Computed values

AgZnScSe3 (Cm) was studied in MACE-MPA-0 (machine-learned potential) (remark: without LO-TO splitting), where its highest Γ-point phonon frequency equals 264 cm^-1.